Simulation summary

* free-standing slab model of the anatase (I41/amd) TiO2 (101) surface containing 6 cation layers, 2 × 1 lateral cell, no adsorbates, 2 N-for-O substitutions and 1 O vacancy per 39 Å² of cell area, dopants in the outermost cation plane: PBEsol on r2SCAN+rVV10 geometries (remark: not checked against measurements) solution energy with NH3 consumed and H2O released 2.318 eV per N, Δ(E_vac,near − E_vac,far) on doping (faces near to and far from the dopants) -0.76 eV
* a free-standing (111) film of 6 cation layers cut from monoclinic (P21/c) Hf0.5Zr0.5O2, Hf and Zr in alternate planes, bare, doped with 2 N for O and 1 O vacancy per 49 Å² cell, dopants in the outermost cation layer: LDA on r2SCAN+rVV10 geometries (remark: not checked against measurements) solution energy with NH3 consumed and H2O released 2.601 eV per N, Δ(E_vac,near − E_vac,far) on doping (faces near to and far from the dopants) -0.71 eV
* a free-standing (001) film of 6 cation layers cut from antipolar orthorhombic (Pbca) HfO2, indexed on a 10.0 × 5.2 × 5.0 Å cell, bare, doped with 2 N for O and 1 O vacancy per 52 Å² cell, dopants in the middle layers: PBEsol on r2SCAN+rVV10 geometries (remark: not checked against measurements; includes a rearrangement of a face) solution energy with NH3 consumed and H2O released 2.924 eV per N, vacuum-level step change abs(ΔE_vac(doped) − ΔE_vac(undoped)) 2.13 eV
* freestanding (001)-oriented monoclinic ZrO2 (P21/c) thin film with a thickness of 6 cation layers, 2×1 cell, bare, doped with 1 N for O and 1 F for O per 54 Å² cell, dopants in the middle layers: LDA on r2SCAN+rVV10 geometries (remark: not checked against measurements) N substitution energy, HF and NH3 consumed and H2O produced 1.714 eV per N, vacuum-level step change abs(ΔE_vac(doped) − ΔE_vac(undoped)) 0.11 eV
* a free-standing (100) film of 6 cation layers cut from β (C2/m) Ga2O3, indexed on a 12.2 × 3.0 × 5.8 Å cell, 2×1 cell, bare, doped with 2 N for O and 1 O vacancy per 35 Å² cell, dopants in the second cation layer: r2SCAN on r2SCAN+rVV10 geometries (remark: not checked against measurements) solution energy with NH3 consumed and H2O released 2.655 eV per N, Δ(E_vac,near − E_vac,far) on doping (faces near to and far from the dopants) -1.20 eV